Task: estimate the HSE06 result for a neutral Pd vacancy (next to 6 Au, 3 In and 3 Pd) in monoclinic Au3 In2 Pd4 (space group C2/m, no. 12) (36-site supercell, all Δμ = 0 relative to the elemental phases) (remark: doubtful: it includes the strain energy of another functional's geometry).
Answer: defect formation energy 1.29 eV

Q: What does r2SCAN give for a neutral Cr vacancy in MnCr2Se4 (space group P-1) (28-atom cell, from the pure elements) (remark: doubtful: it includes the strain energy of another functional's geometry)?
A: The defect formation energy is 2.76 eV.

Q: What does TM give for a neutral Ti-on-Ni antisite in Ti3Ni4Si4 (space group C2/m) (33-atom cell, from the pure elements) (remark: doubtful: it includes the strain energy of another functional's geometry)?
A: The defect formation energy is 2.03 eV.

Task: estimate the HSE06 result for a neutral Zn interstitial in Mg2Zn2S3Te (space group P3m1) (32-atom cell, from the pure elements) (remark: doubtful: it includes the strain energy of another functional's geometry).
Answer: defect formation energy 2.49 eV

Q: What does HSE06 give for a neutral Se vacancy (next to 1 Ca, 3 Sc and 2 Y) in monoclinic Ca1 Sc2 Se4 Y1 (space group P2/m, no. 10) (32-site supercell, all Δμ = 0 relative to the elemental phases) (remark: doubtful: it includes the strain energy of another functional's geometry)?
A: The defect formation energy is 4.11 eV.

Q: What does PBEsol give for a neutral Mo-on-Ti antisite defect in tetragonal Mo4 Ta3 Ti1 (space group P4/mmm, no. 123) (32-site supercell, all Δμ = 0 relative to the elemental phases)?
A: The defect formation energy is -0.20 eV.

Q: What does HSE06 give for a neutral Al-on-Zr antisite defect in hexagonal Al2 Pd1 Pt1 Zr2 (space group P6̄m2, no. 187) (36-site supercell, all Δμ = 0 relative to the elemental phases) (remark: doubtful: it includes the strain energy of another functional's geometry)?
A: The defect formation energy is 0.58 eV.

Q: What does r2SCAN+D3(BJ) give for a neutral N vacancy (next to 6 Ta) in trigonal N1 Nb1 Ta1 (space group P3̄m1, no. 164) (24-site supercell, all Δμ = 0 relative to the elemental phases)?
A: The defect formation energy is 2.91 eV.